Re2TiS4Se2 (P3m1); PET-OMat-S (machine-learned potential) (remark: doubtful: it includes the strain energy of another functional's geometry); formation energy -0.49 eV per atom
Nb; DFT (r2SCAN) (remark: doubtful: two programs disagree under PBEsol); refractive index at 589 nm 2.954 [experiment: refractive index = 3.03 (at 632.8 nm)]
PtW8 (I4/mmm); EAM (force field); volume 16.0 Å³ per atom
CoCuAl (I4mm); PBEsol+DMFT; largest lasting moment of a d shell in the paramagnet 0.192 μB; largest instantaneous moment of a d shell 1.368 μB; mass enhancement of the quasiparticles 1.370
Sc6MgZnN2 (R32); hybrid DFT (HSE06); calculated band gap 0.00 eV
Ta2S5 (Cmmm); DFT-PBEsol (remark: without LO-TO splitting); highest zone-center phonon frequency 421 cm⁻¹
CoLaBa2O6 (Fm-3m), -1% biaxial strain in the (001) plane; DFT-PBEsol; volume 14.2 Å³ per atom
In2Ga2GeO8 (C2/m), -2% biaxial strain in the (001) plane; DFT (r2SCAN); volume 12.2 Å³ per atom
ordered In0.125Ga0.875Se0.625S0.375 (P3m1), -1.5% biaxial strain in the (0001) plane; r2SCAN+D3(BJ); mean electron effective mass 0.59 electron masses
P4Te3 (R-3m); DFT (r2SCAN); volume 23.4 Å³ per atom
Ni6Pt4YLa (Immm), spins alternating (010) planes; hybrid DFT (HSE06) (remark: doubtful: it includes the strain energy of another functional's geometry); energy relative to the ferromagnetic start -69.76 meV per Ni atom
Zn2WZr5 (I4/mmm); DFT-PBEsol; density of states within about 0.2 eV of the Fermi level 1.060 states/eV per atom